Calculated properties

| Formula | Case | Method | Remark | Result |
|---|---|---|---|---|
| Si on Ga's site with added H near the interface of Al2SiO5 on GaN(0001) | Al2SiO5/GaN interface 1, gallium-polar (0001) orientation of the GaN, 3.5 Å into the GaN | r²SCAN | one site in one model; the passivant doesn't stay bonded at the defect; this method missed its lab check | equilibrium N-H bond length, charge state +2 1.015 Å; harmonic N-H stretch frequency at charge +2 3480 cm⁻¹; anharmonic N-H stretch wavenumber, charge state +2 3327 cm⁻¹; harmonic N-D bond-stretching wavenumber, charge state q = +2 2543 cm⁻¹; anharmonic N-deuterium stretching vibrational frequency in the +2 charge state 2460 cm⁻¹ |
| N dangling bond + H, backed by two Si, near the interface of Si3N4 on polar Al0.25Ga0.75N faces | a-Si3N4, 2.8 Å from interface 1 on metal-polar Al0.25Ga0.75N(0001) | r²SCAN | one site in one model; this method missed its lab check | equilibrium N-H bond length, charge state 0 1.029 Å; harmonic N-H stretch frequency at charge 0 3180 cm⁻¹; anharmonic N-H stretch wavenumber, charge state 0 2932 cm⁻¹; harmonic N-D bond-stretching wavenumber, charge state q = 0 2324 cm⁻¹; anharmonic N-deuterium stretching vibrational frequency in the 0 charge state 2192 cm⁻¹ |
| N vacancy with added H and F near the interface of Si3N4 on the polar faces of GaN | Si3N4/GaN interface 1, gallium-polar (0001) orientation of the GaN, 1.4 Å into the GaN | r²SCAN | one site in one model; this method missed its lab check | equilibrium N-H bond length, charge state +3 1.034 Å; harmonic N-H stretch frequency at charge +3 3166 cm⁻¹; anharmonic N-H stretch wavenumber, charge state +3 2942 cm⁻¹; harmonic N-D bond-stretching wavenumber, charge state q = +3 2313 cm⁻¹; anharmonic N-deuterium stretching vibrational frequency in the +3 charge state 2194 cm⁻¹ |
| Ga vacancy-H complex in the near-interface region of Al2O3 on (0001) GaN | Al2O3/GaN interface 1, gallium-polar (0001) orientation of the GaN, 0.8 Å into the GaN | r²SCAN | one site in one model; this method missed its lab check | equilibrium N-H bond length, charge state -1 1.028 Å; harmonic N-H stretch frequency at charge -1 3323 cm⁻¹; anharmonic N-H stretch wavenumber, charge state -1 3150 cm⁻¹; harmonic N-D bond-stretching wavenumber, charge state q = -1 2428 cm⁻¹; anharmonic N-deuterium stretching vibrational frequency in the -1 charge state 2335 cm⁻¹ |